First-principles data

[DFT (LDA)] monoclinic Sc2Te2S in C2/c: density of states N(E) averaged over approximately EF ± 0.4 eV = 0.132 states/eV per atom
[DFT-PBEsol] BaSr3Ga4In4 in Pm: density of states N(E) averaged over approximately EF ± 0.4 eV = 0.358 states/eV per atom
[DFT-PBEsol] monoclinic Bi3GaIn2Cd3S3 in Cm: density of states N(E) averaged over approximately EF ± 0.4 eV = 0.101 states/eV per atom
[DFT-PBEsol] orthorhombic In2AlCo4Ge in Pmmm: density of states N(E) averaged over approximately EF ± 0.4 eV = 0.632 states/eV per atom, DOS spin polarization near EF = 5.45 %, G_Hill = 72.88 GPa, E_Hill = 190.2 GPa, highest Γ-point phonon frequency of the simulation cell = 294.4 1/cm, largest on-site spin moment = 0.623 μ_B
[MS1] monoclinic HfTeSe in C2/m: density of states N(E) averaged over approximately EF ± 0.4 eV = 0.143 states/eV per atom
[r²SCAN+rVV10] orthorhombic CuNi in Pmmn: density of states N(E) averaged over approximately EF ± 0.4 eV = 0.898 states/eV per atom, DOS spin polarization near EF = -61.55 %, largest on-site spin moment = 0.573 μ_B
[DFT-PBEsol] tetragonal RuCuSc2 in P4/mmm: density of states N(E) averaged over approximately EF ± 0.4 eV = 0.551 states/eV per atom, G_Hill = 56.45 GPa, E_Hill = 147.6 GPa, highest Γ-point phonon frequency of the simulation cell = 271.4 1/cm, energy of mixing ΔE_mix (reference states: ScRu and ScCu, both in space group Pm-3m) = -49.36 meV per atom, Poisson's ratio (Hill) = 0.308
[DFT-r2SCAN] Ba4Ir2Pt2C3N in Fmmm: density of states N(E) averaged over approximately EF ± 0.4 eV = 0.374 states/eV per atom
[vdW-DF-cx] monoclinic NbSc2SiO7 in Cm (remark: doubtful: a missing or small moment may come from starting with too little spin, or none): density of states N(E) averaged over approximately EF ± 0.4 eV = 0.380 states/eV per atom
[DFT-PBEsol] tetragonal MnSn2O4 in P42/mbc (remark: not the ground state): density of states N(E) averaged over approximately EF ± 0.4 eV = 0.199 states/eV per atom, DOS spin polarization near EF = -14.88 %, largest on-site spin moment = 2.475 μ_B
[DFT (LDA)] ZrTa2SiC2 in P63mc: density of states N(E) averaged over approximately EF ± 0.4 eV = 0.366 states/eV per atom
[rVV10] trigonal Re3TaS4Se4 in P3m1: density of states N(E) averaged over approximately EF ± 0.4 eV = 0.748 states/eV per atom, DOS spin polarization near EF = 4.89 %, G_Hill = 13.97 GPa, E_Hill = 38.19 GPa, stiffness matrix element C11 = 98.96 GPa, stiffness matrix element C12 = 83.88 GPa
[DFT-r2SCAN] tetragonal Ga3Y6Zn2Si in I4mm, on the lattice of Mg2Y6Ga3Si: density of states N(E) averaged over approximately EF ± 0.4 eV = 0.526 states/eV per atom
[DFT-PBEsol] PbPtS2Se2 in Imm2: density of states N(E) averaged over approximately EF ± 0.4 eV = 0.214 states/eV per atom, G_Hill = 17.89 GPa, E_Hill = 45.17 GPa, Poisson's ratio (Hill) = 0.263, polycrystalline longitudinal elastic wave velocity vl = 2.836 km s⁻¹, transverse sound velocity vt of the polycrystalline aggregate = 1.609 km s⁻¹
[HSE12] tetragonal Ru7PdSi4 in I-42m, on the lattice of PdPt7Si4: density of states N(E) averaged over approximately EF ± 0.4 eV = 0.689 states/eV per atom
[vdW-DF3-opt1] rhombohedral AlCo3Y2 in R-3m: density of states N(E) averaged over approximately EF ± 0.4 eV = 1.095 states/eV per atom